First-principles data

YZrN2 in R-3m was studied in PET-OMAD-S (machine-learned potential) (remark: without LO-TO splitting), where its highest zone-center phonon equals 545 cm-1.
Within PBEsol, tetragonal Pd-Zn-Al compound Pd₅Zn₂Al in I4/mmm (remark: without LO-TO splitting) is found to have a highest zone-center phonon of 245 cm-1.
Within Stillinger-Weber (force field), CdHg4S2Se3 in I-4m2 (remark: without LO-TO splitting) is found to have a highest zone-center phonon of 362 cm-1.
Within PBEsol, rhombohedral LaNiAl₄Ge₂ (lanthanum nickel aluminum germanide) in R3̄m (remark: without LO-TO splitting) is found to have a highest zone-center phonon of 329 cm-1.
tetragonal MnSr₂O₃F in P4/nmm was studied in MACE-MPA-0 (machine-learned potential) (remark: not the ground state; without LO-TO splitting), where its highest zone-center phonon equals 490 cm-1.
rhombohedral Al₅As₃Sb₂ in R3m was studied in PBEsol (remark: without LO-TO splitting), where its highest zone-center phonon equals 371 cm-1.
orthorhombic NaIn₂I₃ (sodium indium iodide) in Immm was studied in LDA (remark: without LO-TO splitting), where its highest zone-center phonon equals 147 cm-1.
monoclinic CdAg₂GeSe₃Te in Cm was studied in PET-OMAD-S (machine-learned potential) (remark: without LO-TO splitting), where its highest zone-center phonon equals 253 cm-1.
rhombohedral Y-Ni-In compound YNi₂In in R3̄m was studied in PBEsol (remark: without LO-TO splitting), where its highest zone-center phonon equals 216 cm-1.
Within PBEsol, FeIr2Rh in Pmm2 (remark: not the ground state; without LO-TO splitting) is found to have a highest zone-center phonon of 232 cm-1.
monoclinic Ru-Co-Ni compound RuCoNi in C2/m was studied in MACE-MPA-0 (machine-learned potential) (remark: without LO-TO splitting), where its highest zone-center phonon equals 239 cm-1.
monoclinic Pb₄SSe₃ in C2/m was studied in PBEsol (remark: without LO-TO splitting), where its highest zone-center phonon equals 181 cm-1.
Within PBEsol, monoclinic CdSbO₂Cl in P2₁/m (remark: without LO-TO splitting) is found to have a highest zone-center phonon of 592 cm-1.
Within PBEsol, orthorhombic SnTiS₃Se in Imm2 (remark: without LO-TO splitting) is found to have a highest zone-center phonon of 357 cm-1.
Within PBEsol, Mo4Cr3 in I4/mmm (remark: without LO-TO splitting) is found to have a highest zone-center phonon of 291 cm-1.
Within MACE-MPA-0 (machine-learned potential), rhombohedral MnPdS₂ (manganese palladium sulfide) in R3̄m (remark: without LO-TO splitting) is found to have a highest zone-center phonon of 388 cm-1.
Within PET-MAD-S 1.6 (machine-learned potential), tetragonal Ta₃Ge₂ (tantalum germanide) in P4/mbm (remark: without LO-TO splitting) is found to have a highest zone-center phonon of 275 cm-1.
Within MACE-MPA-0 (machine-learned potential), rhombohedral La-Y compound LaY₄ in R3̄m (remark: without LO-TO splitting) is found to have a highest zone-center phonon of 118 cm-1.
tetragonal Ti-Nb-Ga compound TiNb₂Ga₂ in P4/mbm was studied in MACE-MPA-0 (machine-learned potential) (remark: without LO-TO splitting), where its highest zone-center phonon equals 261 cm-1.
tetragonal V-Fe-Ni-Sn compound V₂FeNiSn₂ in I4̄2d was studied in r2SCAN (remark: without LO-TO splitting), where its highest zone-center phonon equals 291 cm-1.
tetragonal Hf-Al-Pb compound Hf₅AlPb₂ in I4/mcm was studied in PBEsol (remark: without LO-TO splitting), where its highest zone-center phonon equals 356 cm-1.
Within r2SCAN, rhombohedral Nb-Co compound NbCo₃ in R3̄m (remark: without LO-TO splitting) is found to have a highest zone-center phonon of 294 cm-1.
tetragonal Pd₇CuAs₂ (palladium copper arsenide) in I4/mmm was studied in PBEsol (remark: without LO-TO splitting), where its highest zone-center phonon equals 243 cm-1.
tetragonal Hf-Fe-Al compound Hf₅Fe₄Al in P4/mmm was studied in PET-OMat-S (machine-learned potential) (remark: without LO-TO splitting), where its highest zone-center phonon equals 279 cm-1.
monoclinic Y₂ScIn₃Se₆ (yttrium scandium indium selenide) in C2/m was studied in PET-OMat-S (machine-learned potential) (remark: without LO-TO splitting), where its highest zone-center phonon equals 214 cm-1.
Within PET-MAD-S 1.6 (machine-learned potential), monoclinic Pb₄SSeTe₂ in C2/m (remark: without LO-TO splitting) is found to have a highest zone-center phonon of 160 cm-1.
cubic Ru-Pt-Zn-Al compound RuPtZnAl in F4̄3m was studied in PBEsol (remark: without LO-TO splitting), where its highest zone-center phonon equals 305 cm-1.
Within PBEsol, rhombohedral Pt-Ag-Cu compound Pt₂AgCu₄ in R3m (remark: without LO-TO splitting) is found to have a highest zone-center phonon of 258 cm-1.
Within PET-MAD-S 1.6 (machine-learned potential), Ta2MoGa in P4/mmm (remark: without LO-TO splitting) is found to have a highest zone-center phonon of 222 cm-1.
trigonal Mo₂TiSiC₄ in P3m1 was studied in PBEsol (remark: without LO-TO splitting), where its highest zone-center phonon equals 772 cm-1.
Within MEAM (force field), tetragonal Ca-Mg compound Ca₅Mg in P4/mmm (remark: without LO-TO splitting) is found to have a highest zone-center phonon of 186 cm-1.
Within EAM (force field), tetragonal W-Fe-Pt compound WFePt₂ in I4/mmm (remark: without LO-TO splitting) is found to have a highest zone-center phonon of 214 cm-1.